- sinoite (Si2ON2), Si-site C (C_Si), Δμi = 0 for all elements, relative to the elemental phases: r2SCAN with HSE06 band edges (remark: not checked against measurements) formation energy (EF = Eg/2) 6.22 eV, most stable charge state with the Fermi level at midgap 0.00 e
- Rh single atom + V_S(top) + V_S(bottom), nearest pair, in free-standing 1T-HfS2 monolayer: HSE06+rVV10 on r2SCAN+rVV10 geometries (remark: the same calculation in r2SCAN+rVV10 missed its lab check) binding strength at the deepest site, measured from the isolated atom (positive if bound) 6.35 eV, transition-state energy relative to the isolated atom, for passage through the sheet -4.56 eV, most favorable site energy, adatom on the perfect sheet as reference -2.41 eV, energy change from an adatom on the pristine sheet to the transition state for crossing the sheet -0.62 eV
- SiO2 on strain-relaxed Si0.25Ge0.75(001), Si atom (bonded to 4 O at 1.61 to 1.64 Å; 1.4 Å into the amorphous SiO2 from the interface) in a stack: HSE06 (remark: one small model of the interface; the alloy is an ordered stand-in) IAO partial charge on Si in the ground state 1.80 e
- a Si dangling bond (backed by two N and one O) near the interface of Si4O5N2 on Si(001), 4.1 Å into the amorphous Si4O5N2 from interface 1, total charge 0, reaction: Si-H + HF → Si-F + H2: HISS (remark: one path at one site in one model; an end point may not be fully relaxed; more than one step, with one saddle converged; not checked against measurements) forward activation energy 1.19 eV
- SiH2I* → SiH2* + I* on Si-terminated TiSi(210) (b < c < a): harmonic transition-state theory on optB88-vdW//rev-vdW-DF2 (remark: the same calculation in rev-vdW-DF2 missed its lab check on barriers; the saddle has no imaginary mode on a rigid slab) base-10 logarithm of the forward reaction rate constant in s⁻¹ at 200 °C 11.4, base-10 logarithm of the forward reaction rate constant in s⁻¹ at 300 °C 11.5, base-10 logarithm of the forward reaction rate constant in s⁻¹ at 400 °C 11.6, log10 of the site-normalized backward rate constant in s⁻¹ at unit coverages, 300 °C 11.2
- bare W(110) slab, reaction SiMe3(NHSiMe3) → Si2C5H16N* + CH3* (SiMe3(NHSiMe3) = hexamethyldisilazane), slab cell with a surface area of 1.13 nm²: r2SCAN+rVV10 net Bader charge of the reacting C atom at the TS -0.84 e, net Bader charge of the reacting Si atom at the TS 2.76 e
- gas-phase dissociative ionization e⁻ + BH2(SiMe3) → BH2⁺ + SiMe3 + 2 e⁻: r2SCAN-D4//ωB97X-D3(BJ) (remark: not checked against measurements) thermochemical onset at 0 K 11.98 eV
- bare C54-TiSi2(001) slab, reaction MoCp2H2 → MoH(C5H5)2* + H* (MoCp2H2 = bis(cyclopentadienyl)dihydridomolybdenum), 1.57 nm² supercell, gas pressure 10 Pa: transition-state theory on optB88-vdW//r2SCAN+rVV10 (remark: r2SCAN+rVV10 missed its lab check on sticking probabilities; a higher saddle may lie on the way; a structure isn't fully relaxed; the slab has a lower form) lg(k_rev/s⁻¹), T = 250 °C 9.5
- reaction Si2H6* → SiH3SiH2* + H* on Si-terminated CoSi2(111) precovered with 3.6 CO per nm², lateral cell area: 1.12 nm²: optB88-vdW//rev-vdW-DF2 (remark: the same calculation in rev-vdW-DF2 missed its lab check on clean surfaces' barriers) activation barrier relative to the adsorbed reactant 0.64 eV, reverse activation energy relative to the separately adsorbed products 1.07 eV, TS energy vs. gas-phase reactant 0.13 eV
- polar orthorhombic (Pca21) ZrO2 with Ca on 3.12% of the cation sites and compensating vacancies on 1.56% of the O sites, (001) film at +3% biaxial strain, one quasi-random Zr31CaO63 cell, uniform polarization reversal with oxygen crossing the cation planes, through Pbcm: PBEsol (remark: the same calculation in r2SCAN+rVV10 missed its lab check; real films switch at far lower fields) intrinsic coercive field from the maximum slope of the switching path, forward 14.5 MV/cm, intrinsic Ec from the steepest slope of the path (backward) 14.4 MV/cm
- aqueous deprotonation with ligand loss [CoCl(H2O)5]⁺ → [CoCl(OH)(H2O)3] + H2O + H⁺: ωB97M-V/C-PCM//B3LYP-D4 with no outer waters and a literature proton hydration energy (remark: the same calculation in ωB97M-V/SMD missed its lab check) dissociation constant (pKa, 25 °C) 8.6
- a-In–Ga–Zn–O with cation ratio In:Ga:Zn = 3:1:1, O atom (bonded to 2 In, 1 Ga and 1 Zn; to 1 In, 1 Ga and 1 Zn without the defect; 2.74 Å from the defect) at an O vacancy (charge 0; the missing O was bonded to 2 In, 1 Ga and 1 Zn; nearest metals In at 1.4 Å, Ga at 1.7 Å, Zn at 2.5 Å, In at 2.5 Å and In at 3.7 Å): LAK on r2SCAN geometries (remark: such values missed their lab check; a learned potential made the glass; the sign means little, as η is near 1) ¹⁷O QCC (C_Q) 3.70 MHz
- the reaction Ru(MeCp)2(g) + 12 H2(g) → Ru(s) + 5/2 C2H4(g) + 7 CH4(g): optB88-vdW//rev-vdW-DF2 (remark: this method missed its lab check, putting depositions too far uphill) ΔE_elec of reaction -7.09 eV, Gibbs free energy change at 200 °C for gaseous reactants and products each at 1 bar -4.19 eV, Gibbs free energy change at 300 °C for gaseous reactants and products each at 1 bar -3.94 eV, Gibbs free energy change at 400 °C for gaseous reactants and products each at 1 bar -3.65 eV
- α-Al2O3 in R-3c, No. 167, Al-site Pd (Pd_Al), total magnetic moment 1 μB for q = 0 and 2 μB for q = -1: DD-r2SCAN (remark: such values missed their lab check) PL band width W(0 K) for electron capture by the 0 state 0.82 eV, photoluminescence linewidth at 0 K for recombination of a valence-band hole with the defect in charge state -1 0.70 eV
- AlN, interstitial N (N_i), charge +1, spin 1, about Cs symmetry, nucleus: Al with 4 N at 1.86 to 1.90 Å, 4.43 Å from the atom with the most spin, mean of 2 alike: HSE06 (remark: the isotropic part lacks core polarization) a_iso(²⁷Al) 2.72 MHz, ²⁷Al dipolar hyperfine coupling b (A∥ = a_iso + 2b) 0.49 MHz
- the reaction SiH2CH2CHCH2* → CH2CHCH2* + SiH2* on Ni-terminated δ-Ni2Si(100) (axes b < a < c): r2SCAN+rVV10//rev-vdW-DF2 (remark: not checked against measurements) reaction energy E_rxn, non-interacting separate adsorbates 0.45 eV
- the gas-phase dissociation SiCl3(OMe)⁺ → SiCl3⁺ + OCH3: ωB97M-V//ωB97X-D3(BJ) (remark: not checked against measurements) E_diss at 0 K 2.18 eV
- Si dangling bond (backed by two O and one Si) with added H near the interface of SiO2 on Si(110), 1.4 Å into the a-SiO2 from interface 1: HSE06 (remark: one site in one model; shallow levels aren't counted; a lower structure may be missing) thermodynamically stable charge state across the entire band gap of Si 0.00 e
- Rh(111) (clean surface), Cl atom (bonded to H, and to Rh of the surface) of intact adsorbed HCl, adsorbed at an areal density of 1.01/nm²: r2SCAN on r2SCAN+rVV10 geometries (remark: at best metastable, as a reacted form is lower) Q_Bader of Cl (ground state) -0.30 e, atoms-in-molecules (AIM) charge on Cl with the core vacancy present and its charge counted 0.09 e, Bader electrons gained by the adsorbate upon core-hole creation (overestimates the charge transfer) 0.59
- Cu adatom on a free-standing 1T-HfS2 monolayer containing a single top-layer S vacancy: r2SCAN+rVV10 (remark: this method missed its lab check) binding strength at the deepest site, measured from the isolated atom (positive if bound) 3.69 eV, transition-state energy relative to the isolated atom, for passage through the sheet -2.15 eV, most favorable site energy measured from bulk copper 0.45 eV, transition-state energy for passing through the sheet, relative to bulk Cu 1.98 eV, most favorable site energy, adatom on the perfect sheet as reference -0.79 eV, energy change from an adatom on the pristine sheet to the transition state for crossing the sheet 0.74 eV
- gaseous Te(tBu)2, name: bis(tert-butyl)tellurium: ωB97M-V//ωB97X-D3(BJ) ΔE_relax (cation, neutral geometry → cation geometry) -0.07 eV
- (0001)-oriented β-Si3N4 with 6.0 NH2 and 6.0 NH surface species per nm², band of the rock of CH3 bonded to Si (the 2nd highest in wavenumber of 3 such; one mode per cell) at the reacting site after the step N-H* + SiMe3Cl → N-SiMe2Cl* + CH4, A_cell = 1.5 nm²: HSE06-D3(BJ) (remark: such values missed their lab check in r2SCAN+rVV10; the product may have lower forms) vibrational frequency in the harmonic approximation 767 cm⁻¹
- β-ZrF4(100) slab, reaction Zr* + 4 F* + 2 Hdmae(g) → Zr vacancy + ZrF2(dmae)2(g) + 2 HF(g) (dmae = 2-dimethylaminoethoxide) at a top Zr atom (originally bonded to 6 F), A = 1.54 nm² per surface cell: RPBE//r2SCAN+rVV10 (remark: r2SCAN+rVV10 missed its lab check on which materials etch) overall reaction energy, normalized per atom removed 1.40 eV
- O vacancy near the interface of amorphous HfO2 on monolayer MoS2, 1.1 Å into the a-HfO2 from interface 1: HISS (remark: one site in one model; shallow levels aren't counted; the defect moves or rebonds away from this site; a lower structure may be missing) equilibrium defect charge for any Fermi-level position within the band gap of monolayer MoS2 2 e